First-principles data

DD-RSH-CAM gives a Sb-on-Se substitution (Sb_{Se}) in alpha-germanium monoselenide [Pnma] (remark: may be too deep; this method missed its lab check) an acceptor level (0/−) above Ev of 0.29 eV and an acceptor level (0/−) below Ec of 1.00 eV.

harmonic transition-state theory on optB88-vdW//rev-vdW-DF2 gives SiI3CH3* dissociation to SiI2CH3* + I* on Si-terminated PtSi(011) (cell axes ordered b < a < c) (remark: the same calculation in rev-vdW-DF2 missed its lab check on barriers) a log10 kf(200 °C) in s⁻¹ of 10.8, a log10 kf(300 °C) in s⁻¹ of 11.2, a log10 kf(400 °C) in s⁻¹ of 11.5, a log₁₀(k_−1/s⁻¹), reverse step, per site with θ = 1 for each reacting adsorbate, T = 300 °C of -2.3 and a reactive sticking coefficient at 300 °C (log10) of -0.1.

rev-vdW-DF2 gives CO2 adsorbed on the Ru(0001) surface precovered with 9.8 × 10^14 O atoms/cm² (slab cell with a surface area of 1.02 nm²) (remark: this method missed its lab check on clean surfaces; it binds differently on the clean surface) an adsorption energy penalty vs. the clean surface (positive = weaker binding) of 0.29 eV.

HSE06-D3(BJ)//r2SCAN+rVV10 predicts that the etch step (*N)3Si(NH2) + HF(g) + H2O(g) → (*N)2SiF(NH2) + *NH + H2O(g) (HF breaking the Si-N back bond, with H2O as the proton's relay) on amorphous Si3N4 with 4.3 NH2 and 4.3 NH per nm² (at the Si that starts bonded to N at 1.72, N at 1.75, N at 1.77 and N at 1.77 Å, whose 1.77 Å bond breaks, 1.16 nm² cell) (remark: one patch of a glass that a learned potential made; one site of one small amorphous model; the surface is metastable, as it has a lower form) has a computed pre-reaction bandgap of the thin slab with surface states of 4.34 eV, a pre-reaction highest occupied energy level of the slab with respect to vacuum of -5.17 eV and a pre-reaction lowest unoccupied energy level of the slab with respect to vacuum of -0.83 eV.